DFT results

We ran WC on the (001) facet of Sc$_{4}$TiSb$_{5}$ [I4/mmm] (film 14.4 angstroms in thickness) and found that its DOS within ~0.2 eV of E$_{F}$ is 0.370 states/eV per atom.
We ran r2SCAN+rVV10 on the (10-10) facet of Sc$_{3}$CoIn [P6$_{3}$/mmc] (film 17.7 angstroms in thickness) and found that its DOS within ~0.2 eV of E$_{F}$ is 0.758 states/eV per atom.
When the (110) surface of NiCuAl2 [Fm-3m] (4.1 Å film) is calculated with HSE06, the DOS within ~0.2 eV of E$_{F}$ is 0.240 states/eV per atom.
We ran WC on CrFe$_{2}$Al [P4/mmm] and found that its DOS within ~0.2 eV of E$_{F}$ is 1.149 states/eV per atom, its ⟨v$_{F}$⟩ is 1.933 10⁵ m/s and its highest spin moment of any atom is 0.000 μB.